Computed values

WBi (space group No. 129) / r²SCAN+rVV10 / E_form 0.3 eV atom⁻¹